{"compound": "HgPbAsBi", "space_group": "R3m", "method": "PBE", "volume [Å^3/atom]": 36.9}